Calculated properties

DFT-r2SCAN run on tetragonal YIn2Sn (P4/mmm) finished: plasma frequency = 6.68 eV, rms Fermi velocity = 9.95 ×10⁵ m/s, resistivity times mean free path = 12.0 ×10⁻¹⁶ Ω m², lowest plasma frequency = 6.53 eV, highest plasma frequency = 6.99 eV, resistivity times mean free path along best axis = 11.1 ×10⁻¹⁶ Ω m²